First-principles data

compound; case; method; remark; result
unterminated amorphous HfO2; reaction SiMe3(NMe2) → SiMe3* + NMe2* (dissociative adsorption), simulation box cross-sectional area: 1.19 nm2; rev-vdW-DF2//r2SCAN+rVV10; "not checked against measurements; one patch of a glass that a learned potential made"; "adsorption energy prior to reaction (negative values indicate binding) -1.51 eV; reaction energy relative to the separated reactants -2.04 eV; reaction energy (from the separated reactants to the product, at the best site found) -2.34 eV"
TiN(111), with a full layer of O in the places of the next N, and H on one O in three; reaction O-H* + MoO2Cl2 → O-MoO2Cl* + HCl (first ligand exchange), slab model with a 0.93 nm² lateral cell; RPBE//r2SCAN+rVV10; "not checked against measurements; the path was followed in a higher electronic state"; adsorption energy prior to reaction, negative for binding -0.04 eV